[ωB97M-V//r2SCAN+rVV10] methylated amorphous SiO2 (a model of SiOCH), with 2.8 Si-CH3 and 1.4 OH per nm², reaction O-H* + Co(iPr-amd)2 → O-Co(iPr-amd)* + HiPr-amd (Co(iPr-amd)2 = bis(N,N'-diisopropylacetamidinato)cobalt) at a full inhibitor layer of (dimethylamino)trimethylsilane (bound by SiMe3(NMe2) + H* → SiC3H9* + C2H7N; 0.7 per nm²), 1.45 nm² cell (remark: not checked against measurements; from a constrained structure, not a true saddle; one patch of a glass that a learned potential made; the slab may have a lower form): transition-state energy (relative to the separated reactants) = -0.59 eV, activation barrier (from the adsorbed state) = 0.40 eV, shift of the transition-state energy by the inhibitor (inhibited less uninhibited surface, each at its best site) = 0.42 eV
[transition-state theory on optB88-vdW//r2SCAN+rVV10] amorphous HfO2 with 6.7 F per nm², reaction MoCl5 → MoCl4* + Cl* at a full inhibitor layer of butanethiol (bound by BuSH + F* → C4H9S* + HF; 4.2 per nm²), less one molecule per cell,, 1.19 nm² cell, gas at 10 Pa (remark: not checked against measurements; one patch of a glass that a learned potential made; the slab has a lower form; with estimated vibrations): log10 of the rate constant of the reaction from the adsorbed state in s⁻¹ (400 °C) = 3.5
[transition-state theory on HSE06-D3(BJ)//r2SCAN+rVV10] a-Al2O3 (7.2 OH/nm²), reaction O-H* + SiCl4 → O-SiCl3* + HCl, 1.11 nm² cell, gas at 10 Pa (remark: r2SCAN+rVV10 missed its lab check on sticking probabilities; a lower path may exist; an adduct forms first, over the path's highest saddle; includes a surface proton's move; one patch of a glass that a learned potential made; other bonds change too; the slab has a lower form): log10 of the net rate per site in s⁻¹, ignoring competing reactions (150 °C) = 4.3, log10 of the net rate per site in s⁻¹, ignoring competing reactions (250 °C) = 4.0, log10 of the net rate per site in s⁻¹, ignoring competing reactions (350 °C) = 3.5, log10 of the net rate per site in s⁻¹, ignoring competing reactions (450 °C) = 3.1
[r2SCAN+rVV10] Cu(111) (clean surface), tris(tert-butoxy)(hydroxy)silane adsorbed on a full inhibitor layer of butanethiol (bound by BuSH → C4H9S* + ½ H2; 6.1 per nm²), less one molecule per cell,, 1.48 nm² cell: shortest distance from the molecule's O to an inhibitor's H = 2.44 Å, height of the precursor's Si above the undisturbed layer's top heavy atom = 2.7 Å, net Bader charge of the adsorbed molecule = 0.00 e